DFT results

Crystal & Space group & Theory & Binding energy Eb of the Frohlich hole polaron [meV] & Binding energy Eb of the Frohlich electron polaron [meV] \\
\hline
Hf₂ON₂ & I4/mmm & r²SCAN & 121 & 90 \\
BaYCuTe₃ & Cmcm & r²SCAN & 19 & 22 \\
Ag2CdGeS4 & Pna21 & r²SCAN & 37 & 14 \\
zinc-blende ZnSe & F-43m & r²SCAN & 26 & 12 \\
Rb₂HgS₂ & Pbcm & r²SCAN & 155 & 58 \\
chalcopyrite In₀.₅Al₀.₅As & - & r²SCAN & 10 & 4 \\
Ca₂TiO₄ & Pnma & r²SCAN & 372 & 198 \\
tetragonal YSF & - & r²SCAN & 91 & 66 \\
delafossite AgAlO₂ & R-3m & r²SCAN & 123 & 68 \\
2H-WTe₂ & - & r²SCAN & 1 & 1 \\
ordered MgTe₀.₅S₀.₅ & I-42d & r²SCAN & 109 & 30 \\
wurtzite AlN & P63mc & r²SCAN & 172 & 80 \\
alpha-ZnP₂ & - & r²SCAN & 5 & 9 \\
orthorhombic MgGeN2 & Pna21 & r²SCAN & 131 & 58 \\
alpha-Mg₂C₃ & - & r²SCAN & 134 & 82 \\
Ba3Te2Se & P-3m1 & r²SCAN & 42 & 35 \\
CuAu-ordered CuInS₂ & P-4m2 & r²SCAN & 17 & 6 \\
monoclinic Dy₂O₃ & C2/m & r²SCAN & 308 & 191 \\
CaMg₂As₂ & P-3m1 & r²SCAN & 26 & 29 \\
ordered GeSe₀.₅S₀.₅ & Pmc2₁ & r²SCAN & 24 & 14 \\
chalcopyrite MgSiAs₂ & I-42d & r²SCAN & 10 & 10 \\
Hf7TiO16 & P1 & r²SCAN & 251 & 627 \\
ordered Cd₀.₇₅Zn₀.₂₅Te & P-43m & r²SCAN & 15 & 6 \\
MoO3 & Pna21 & r²SCAN & 360 & 131 \\